Computed values

Compound & Symmetry & Case & Functional & Remark & Result \\
\hline
SrCu2O3 & Cmmm & - & optPBE-vdW & - & density of states within about 0.4 eV of the Fermi level 0.308 states/eV per atom \\
Au$_3$Hf$_3$Ir$_2$ & P$\bar{6}$2m, #189 & - & optB86b-vdW & doubtful & density of states within about 0.4 eV of the Fermi level 0.501 states/eV per atom \\
AlNiTa$_4$ & P4/mcc, #124 & substitutional Sn on the Al site, 1 in 4 & r2SCAN-L & - & density of states within about 0.4 eV of the Fermi level 0.722 states/eV per atom \\
Ca2Ru2O7 & Imma & Fe substituting for Ru (site 1 of 2), 1 in 8 & DFT-r2SCAN & - & density of states within about 0.4 eV of the Fermi level 0.216 states/eV per atom; spin polarisation near the Fermi level 41.44 %; net spin moment of the cell 23.43 μB; largest spin moment on one atom 2.535 μB \\
CuPd$_2$Sn & P4/mmm, #123 & substitutional Pb on the Sn site, 25% Pb & DFT-r2SCAN & - & density of states within about 0.4 eV of the Fermi level 0.385 states/eV per atom \\
GeRu$_5$Sc$_6$ & Immm, #71 & - & DFT-HSE06 & - & density of states within about 0.4 eV of the Fermi level 0.307 states/eV per atom \\
CuGeNi$_6$ & P$\bar{6}$m2, #187 & substitutional Pt on the Ni site (site 1 of 2), 1 in 18 & DFT-HSE06 & doubtful: the cells may be in different spin or electronic states, so their differences needn't come from the stated change & density of states within about 0.4 eV of the Fermi level 0.278 states/eV per atom; spin polarisation near the Fermi level -17.00 %; net spin moment of the cell 13.33 μB; largest spin moment on one atom 0.958 μB \\
BrNb$_4$Pt$_4$S$_{15}$ & P3m1, #156 & - & DFT (LDA) & - & density of states within about 0.4 eV of the Fermi level 0.343 states/eV per atom \\
Al$_{11}$Ti$_5$ & P4mm, #99 & neutral Ti monovacancy (site 4 of 5), 32-atom cell & DFT-PBEsol & - & density of states within about 0.4 eV of the Fermi level 0.463 states/eV per atom \\
N$_3$YZr$_2$ & I4/mmm, #139 & substitutional P on the N site (next to 1 Y and 5 Zr), 1 in 15 & DFT (LDA) & - & density of states within about 0.4 eV of the Fermi level 0.266 states/eV per atom \\
CaLaP$_2$Pd$_5$ & P4/mmm, #123 & - & r2SCAN-L & - & density of states within about 0.4 eV of the Fermi level 0.256 states/eV per atom \\
W₃ReS₄Se₄ & Pmm2 & P_{Se} (site 2 of 2), site fraction 1/8 & r2SCAN+D3(BJ) & - & density of states within about 0.4 eV of the Fermi level 0.285 states/eV per atom; spin polarisation near the Fermi level 3.98 %; net spin moment of the cell 0.536 μB; largest spin moment on one atom 0.269 μB \\